Compound  Symmetry  Case  Method  Remark  Result
N₂H₄ on θ-TaN(0001), clean Ta-terminated slab  -  adsorbed without dissociation, 1.12/nm²  r2SCAN+rVV10  this method missed its lab check; the surface is metastable, as it has a lower form; at best metastable, as a reacted form is lower in r2SCAN+rVV10  E_ads (negative for stable adsorption) -2.07 eV
Ni₂In₃  P3̄m1, #164  -  HSE06  not checked against measurements  areal ballistic conductance for transport normal to the (0001) plane 0.471 ×10¹⁵ S/m²; areal ballistic conductance for transport normal to the (101̄0) plane 0.588 ×10¹⁵ S/m²; areal ballistic conductance for transport normal to the (112̄0) plane 0.572 ×10¹⁵ S/m²; areal ballistic conductance for transport normal to the (101̄1) plane 0.563 ×10¹⁵ S/m²; average Sharvin conductance per unit area over all plane orientations 0.552 ×10¹⁵ S/m²
zircon-type hafnium silicate  -  hydrogen at an interstitial site adjacent to hydrogen at an interstitial site, charge -2, C2 symmetry, local vibrational mode: the highest of 4, shared by the defect's H and H  r²SCAN  -  isotope shift of the harmonic frequency on replacing both H atoms of the defect with D -604.9 cm-1; ν(H)/ν(D) (harmonic, H → D at both defect H atoms) 1.395
reaction MoF6(g) + 2 NH3(g) → Mo(s) + N2(g) + 6 HF(g)  -  -  ωB97M(2) with measured sublimation enthalpies  the same calculation in ωB97M-V missed its lab check  298 K reaction enthalpy 0.81 eV
Bi at the Σ7 (321)[-111] symmetric tilt grain boundary in fcc Al  -  one solute atom per 1.19 nm²  r²SCAN  not checked against measurements  surface segregation energy from a substitutional site in bulk Al, solute left at its as-cleaved site (negative if bound) -2.13 eV
tetragonal (P42/nmc) ZrO2 with La on 6.25% of the cation sites and compensating vacancies on 1.56% of the O sites  -  clamped to the polar phase's (111) plane at +1% biaxial strain, in its own lowest orientation, one quasi-random Zr30La2O63 cell  r2SCAN+rVV10  -  effective coordination number of La 7.6; average first-shell bond length of La 2.439 Å; effective coordination number of Zr 6.4; average first-shell bond length of Zr 2.150 Å; effective coordination number of O 3.2; average first-shell bond length of O 2.160 Å
low-density amorphous InGaZnO₄ (4.75 g/cm³)  -  Zn atom (bonded to 4 O; 2.61 Å from the defect) at interstitial H (charge +1; as a hydroxyl; nearest metals Zn at 2.5 Å, In at 2.6 Å, Ga at 2.6 Å, Zn at 2.6 Å and Zn at 2.8 Å)  HSE06 on r2SCAN geometries  such values missed their lab check; a learned potential made the glass; includes a lasting rearrangement of the glass  C_Q(⁶⁷Zn) 23.9 MHz
fluorinated β-Ga2O3(010), with 2.9 terminal F and 8.7 bridging F per nm²  -  surface Ga atom (bonded to 3 O and F; 3.0 Å below the surface's top heavy atom; one of 4 alike)  r2SCAN on r2SCAN+rVV10 geometries  the surface is metastable, as it has a lower form  ground-state q_Bader(Ga) 1.96 e; Q_Bader of Ga (final state, incl. core-hole charge) 2.37 e
clean tungsten (110) surface  -  reaction HfCl4 → HfCl3* + Cl* at a full inhibitor layer of 1-hexyne (bound by BuCCH → C6H9* + ½ H2; 5.4 per nm²), 1.48 nm² slab cell, gas phase at 10 Pa  transition-state theory on rev-vdW-DF2//r2SCAN+rVV10  not checked against measurements; from a constrained structure, not a true saddle; the inhibitors move aside, over an unknown barrier; the top may be a constrained point on the way into the layer; with estimated vibrations  activation energy for reaction out of the adsorbed state from the Arrhenius equation at 250 °C 2.28 eV; log10[k(250 °C)/s⁻¹] for the adsorbed precursor state reacting -9.9; log10(r_fwd / s⁻¹) per site at 250 °C, reverse reaction neglected -19.8
porous OSG (SiCOH) with CH3/Si = 2/3 (Si₂₇C₁₈O₄₅H₅₄ cell)  -  reaction Si-O + H2O → Si-OH + H-O of one molecule with one Si-O bond, breaking one 1.61 Å bond, chosen for its low saddle-point energy, between an attacked Si with 4 O ligands and a leaving O linking 2 Si at an angle of 133°  transition-state theory on r2SCAN+rVV10  not checked against measurements; the glass is a bond-switching model; no tunnelling or back reaction  decadic logarithm of the kinetic prefactor in s⁻¹ with the zero-point vibrational term at 25 °C 12.1; log10 of the reaction rate constant k in s⁻¹ at 400 °C, starting from the molecular precursor state beside the bond 1.1; log10 of the rate in s⁻¹, normalized per bond, at the equilibrium gas loading for 1 bar and 400 °C -2.1; decadic logarithm of the kinetic prefactor in s⁻¹ with the zero-point vibrational term at 400 °C 11.2; log10 of the reaction rate constant k in s⁻¹ at 900 °C, starting from the molecular precursor state beside the bond 5.1; log10 of the rate in s⁻¹, normalized per bond, at the equilibrium gas loading for 1 bar and 900 °C 1.1
gas-phase reaction RuH2(CO)4 → RuH2(CO)3 + CO  -  -  a collision-limit estimate on r2SCAN-D4//PBE0-D3(BJ)  not checked against measurements  log10 k∞ (s⁻¹), upper bound, 200 °C -0.2; log10 k∞ (s⁻¹), upper bound, 300 °C 3.1; log10 k∞ (s⁻¹), upper bound, 400 °C 5.3
polar orthorhombic (Pca21) ZrO2 with Sc on 6.25% of the cation sites and compensating vacancies on 1.56% of the O sites  -  (001) film at -1% biaxial strain, one quasi-random Zr30Sc2O63 cell, uniform polarization reversal with oxygen crossing the cation planes, through Pbcm  r2SCAN+rVV10  not checked against measurements  ΔEsw (switching barrier) 131.9 meV per formula unit; energy of the switched state relative to the initial state, with the dopant sites unchanged 1.4 meV per formula unit; Ps along c (ΔP/2) 65.7 μC/cm2
Mo native oxide, modeled as a-MoO₃ with 4.1 OH/nm²  -  reaction Ru(dmbd)(CO)3 → C9H9O3Ru* + H* (by C-H scission; Ru(dmbd)(CO)3 = tricarbonyl(2,3-dimethylbutadiene)ruthenium), A = 1.46 nm² per cell  rev-vdW-DF2//r2SCAN+rVV10  r2SCAN+rVV10 missed its lab check on barriers; from a constrained structure, not a true saddle; one patch of a glass that a learned potential made  ETS − E(separated reactants) 0.67 eV
H2 adsorbed on Ir(111) precovered with 1.9 CH2CHCH2 per nm²  -  1.03 nm² cell  RPBE//rev-vdW-DF2  the same calculation in rev-vdW-DF2 missed its lab check on clean surfaces  adsorption energy (negative values indicate binding) 0.02 eV; weakening of adsorption relative to the clean surface (positive if weaker) -0.01 eV
tausonite (strontium titanate)  -  substitutional carbon on the oxygen site  r²SCAN  -  dNN(C–Ti) at q = -2 1.88 Å; Δr(C) from the lattice site, q = -2 0.18 Å
thermal ALD of IrSi on Si-terminated IrSi(011) (axes b < a < c) from Ir(acac)(CO)2, then Si2Cl6, then H2  -  doses: 10 Pa for 2 s then 100 Pa for 10 s then 100 Pa for 10 s, with 5 s purges, acac: acetylacetonate  a mean-field microkinetic model on rev-vdW-DF2 (worse than guessing on published processes)  this model missed its lab check; growth from the precursor alone may be false; the precursor already loosens a ligand as it lands; the model has no sink for the precursor's carbon, so any that stays limits growth; saturation is unsure, as dense layers rebuild the surface; no growth of IrSi, with solid SiO2 favoured; that may be false, as this functional puts deposition too far uphill; not yet steady  net Ir gain per ALD cycle at a substrate temperature of 200 °C 0.069 atoms/nm²; net Si gain per ALD cycle at a substrate temperature of 200 °C 0.011 atoms/nm²
bare Cu(111) versus AlN(0001), with NH2 on three in four of the top Al atoms and NH3 on the rest  -  initial uptake of dichlorobis(cyclopentadienyl)hafnium with no inhibitor, precursor at 10 Pa  transition-state theory on rev-vdW-DF2//r2SCAN+rVV10 (no better than guessing on published processes)  this method missed its lab check on sticking probabilities; first steps on ideal surfaces, not a film's selectivity; the limits are for a further step that takes 1 s or no time; this approach missed its lab check on selectivity; uptake on AlN may be too high; uptake on Cu(111) may be too high  lower limit of log_10[R_uptake(Cu(111))/R_uptake(AlN)] at 150 °C 10.6; lower limit of log_10[R_uptake(Cu(111))/R_uptake(AlN)] at 250 °C 6.8; lower limit of log_10[R_uptake(Cu(111))/R_uptake(AlN)] at 350 °C 5.4; upper limit of log10 of the uptake rate on Cu(111) over that on AlN at 150 °C 17.5; upper limit of log10 of the uptake rate on Cu(111) over that on AlN at 250 °C 13.8; upper limit of log10 of the uptake rate on Cu(111) over that on AlN at 350 °C 11.4
dissociative ionization of gaseous WF₅Cl into WF₅ + Cl⁺ + 2 e⁻ by electron impact  -  -  ωB97M-V//ωB97X-D3(BJ)  not checked against measurements  0 K thermochemical threshold energy 16.09 eV
surface-hydroxylated m-HfO₂(1̄11), θ(terminal OH) = 2.3 nm⁻², θ(bridging OH) = 2.3 nm⁻²  -  etch step HF(g) → F (on 1 Hf) + H (on 1 O) (HF splitting its H-F bond, starting over Hf and O), surface area of 1.31 nm² per cell  r2SCAN+rVV10  not checked against measurements  reaction energy ΔEr from the isolated reactants to the product -1.79 eV
argutite (germanium dioxide)  -  substitutional hafnium on the germanium site, atoms exchanged with reservoirs of the pure elements  r2SCAN with HSE06 band edges  not checked against measurements  ΔHf (EF = E_VBM + Eg/2) -4.67 eV; defect charge state q (EF at midgap) 0.00 e
H-covered 4H-SiC(0001) with bilayer steps, apart from the reacting sites  -  reaction GeH4(g) → GeH3* + H* (dissociative adsorption; GeH3 goes to the C atom and H to the Si atom) at an atom of a step's edge and the lower terrace's nearest (bare C and bare Si), A = 2.62 nm² per surface cell  transition-state theory on HSE06-D3(BJ)//r2SCAN+rVV10  r2SCAN+rVV10 missed its lab check on barriers; a barrierless path may exist; a lower path may exist  common logarithm of the barrier-crossing frequency per free site, in s⁻¹, from the gas at 1 Torr and 1100 °C 4.4; common logarithm of the barrier-crossing frequency per free site, in s⁻¹, from the gas at 1 Torr and 1350 °C 4.4; common logarithm of the barrier-crossing frequency per free site, in s⁻¹, from the gas at 1 Torr and 1600 °C 4.4
amorphous In-Ga-Zn oxide (In:Ga:Zn = 2:1:2)  -  Zn atom (bonded to 4 O at 1.91 to 2.00 Å), defect-free, quenched sample 1  LAK on r2SCAN geometries  such values missed their lab check; a learned potential made the glass  C_Q(⁶⁷Zn) -18.2 MHz
dissociative ionization of gas-phase MnH₂ by electron impact to give MnH⁺ + H + 2e⁻  -  -  ωB97M-V//ωB97X-D3(BJ)  not checked against measurements  0 K thermochemical threshold energy 10.04 eV
hydrogen-passivated Si(100)-2×1 surface with a single H on every dimer atom  -  surface Si atom (bonded to 3 Si, and to C of the adsorbate; 0.1 Å below the adsorbate-free surface's top heavy atom) beside reacted CF2 (turned into CHF2 (with H from the slab, on Si)), surface coverage 0.85 nm⁻²  PBEsol ΔSCF on r2SCAN+rVV10 geometries  other products may be lower  EB(Si 2p3/2) (adsorbate-free surface E_vac = 0, calibrated to one experimental line) 104.29 eV; Si 2p3/2 BE shift from the substrate signal 0.30 eV
the reactant complex of the gas-phase ligand exchange AlF3 + Al(CH3)3 → Al(CH3)F2 + Al(CH3)2F  -  singlet  ωB97X-D3(BJ)  -  Al-F bond distance (bond that forms during the reaction) 4.80 Å; Mayer bond order for the aluminum–fluorine bond established in the course of the reaction 0.00
the reaction CH3NH2* → CH2NH2* + H* on Al-terminated Al3Ti(110)  -  -  rev-vdW-DF2  this method missed its lab check  barrier height from the adsorbed reactant to the transition state 1.67 eV; saddle-point energy with respect to the gaseous reactant 0.63 eV
reaction 6 Al(CH3CH(CH2)CH3)3(g) + Ru(CO)5(g) → RuAl6(s) + 9 CH3CH(CH3)CH3(g) + 9 CH3C(CH2)CH3(g) + 5 CO(g)  -  -  ωB97M(2) with measured sublimation enthalpies and rev-vdW-DF2's formation energy of the solid  the same calculation in ωB97M-V missed its lab check  298 K reaction enthalpy 0.80 eV
sphalerite-structure GaN:Y (50 at.% of cations)  -  zero external stress, random alloy modelled by one Ga₂₄Y₂₄N₄₈ SQS  HSE06 on r2SCAN+rVV10 geometries  not checked against measurements  total energy relative to the wurtzite structure 138.6 meV per formula unit
polar o-ZrO₂ with 3.12% of the cations replaced by Ca and 1.56% of the O sites left vacant as compensation  -  (111) thin film under +1% biaxial strain, one quasirandom Zr₃₁CaO₆₃ supercell  PBEsol  not checked against measurements  mean static dielectric constant at fixed strain 27.5; out-of-plane static dielectric constant at fixed strain 27.4; one third of the trace of the optical dielectric tensor 5.43; clamped static relative permittivity along a (long axis) 23.2; clamped static relative permittivity along b 29.6; static dielectric constant along the polar c axis at fixed strain 29.8
Cu in place of one Si atom in the top plane of the Si-terminated hexagonal MoSi2(10-11) surface  -  -  r2SCAN+rVV10 on rescaled rev-vdW-DF2 geometries  the same calculation in rev-vdW-DF2 missed its lab check on pure metals  E_f(Cu_Si) with respect to solid Cu and Si 1.28 eV; impurity segregation energy, E(this site) − E(same site type 4.5 Å deep) 0.10 eV
gas-phase dissociation AlCl2(NMe2) → AlCl(NMe2) + Cl  -  -  B2GP-PLYP-D3(BJ)//ωB97X-D3(BJ)  not checked against measurements  BDE(0 K) 5.05 eV
amorphous oxide of In and Zn in the atomic ratio 1:3  -  O atom (bonded to 1 In and 4 Zn; 2.94 Å from the defect) at an O vacancy (charge 0; the missing O was bonded to 2 In and 2 Zn; nearest metals Zn at 1.5 Å, In at 1.9 Å, In at 2.4 Å, Zn at 2.6 Å and Zn at 3.0 Å)  LAK on r2SCAN geometries  such values missed their lab check; a learned potential made the glass; it may ionize in a larger cell; includes a lasting rearrangement of the glass  ¹⁷O quadrupolar coupling constant C_Q 2.07 MHz